Computed values

* HfSeH2 (space group R3m, no. 160), biaxially strained by -0.75% in the (0001) plane: GGA-PBEsol energy relative to the unstrained cell 1.247 meV/atom, mean in-plane stress, positive in tension -2.319 GPa
* AuPS2 (space group Cm, no. 8), +2.4% [001] uniaxial strain: PBEsol+D3(BJ) energy relative to the unstrained cell 1.640 meV/atom, uniaxial stress, positive in tension 1.133 GPa
* h-BN (space group P6_3/mmc, no. 194), (0001)-plane biaxial strain: +2.4%, cell clamped out of plane: DFT-LDA energy relative to the unstrained cell 32.03 meV/atom, mean in-plane stress, positive in tension 24.86 GPa
* InAlP2 (space group P3m1, no. 156), biaxially strained by +3% in the (0001) plane: GGA-PBEsol energy relative to the unstrained cell 19.42 meV/atom, mean in-plane stress, positive in tension 4.382 GPa
* ferroelectric LiNbO3, +2.4% [0001] uniaxial strain: GGA-PBEsol energy relative to the unstrained cell 3.660 meV/atom, uniaxial stress, positive in tension 4.662 GPa
* Cs3F2Br (space group P-3m1, no. 164), (10-10)-plane biaxial strain: -4.5%, cell clamped out of plane: GGA-PBEsol energy relative to the unstrained cell 20.97 meV/atom, mean in-plane stress, positive in tension -2.657 GPa
* wurtzite-kesterite Ag2ZnSiS4, -3% [001] uniaxial strain: GGA-PBEsol energy relative to the unstrained cell 3.173 meV/atom, uniaxial stress, positive in tension -1.608 GPa
* AlBP2 (space group P-4m2, no. 115), biaxially strained by -1% in the (001) plane: r²SCAN energy relative to the unstrained cell 2.286 meV/atom, mean in-plane stress, positive in tension -2.291 GPa
* GaAl2N3 (space group P3m1), -1% biaxial strain in the (0001) plane: r²SCAN energy relative to the unstrained cell 3.679 meV/atom, mean in-plane stress, positive in tension -5.234 GPa
* GaAl2B2N5 (space group Cm), +1.8% shear strain between [001] and [010]: GGA-PBEsol energy relative to the unstrained cell 1.574 meV/atom, shear stress 3.241 GPa
* Rb2ZnGeSe4 (space group I-42m, no. 121), (100)-plane biaxial strain: -3%, cell clamped out of plane: BEEF-vdW energy relative to the unstrained cell 10.68 meV/atom, mean in-plane stress, positive in tension -1.947 GPa
* TaW3Mo4 (space group Pmmm), -0.75% biaxial strain in the (100) plane: HISS (remark: doubtful) energy relative to the unstrained cell 3.610 meV/atom
* rock salt YN, biaxially strained by +1.5% in the (001) plane: PET-OMAD-S (machine-learned potential) energy relative to the unstrained cell 6.978 meV/atom, mean in-plane stress, positive in tension 5.058 GPa
* MgZrZn (space group P4/nmm, no. 129), biaxially strained by +3.6% in the (001) plane: PET-MAD-S 1.6 (machine-learned potential) energy relative to the unstrained cell 10.93 meV/atom, mean in-plane stress, positive in tension 2.130 GPa
* B20 NiSi (space group P2_13, no. 198), (001)-plane biaxial strain: -3%, cell clamped out of plane: MACE-MPA-0 (machine-learned potential) energy relative to the unstrained cell 30.00 meV/atom, mean in-plane stress, positive in tension -15.75 GPa
* In3AlSb3As (space group Cm, no. 8), -1.5% [100] uniaxial strain: GGA-PBEsol energy relative to the unstrained cell 1.339 meV/atom, uniaxial stress, positive in tension -0.916 GPa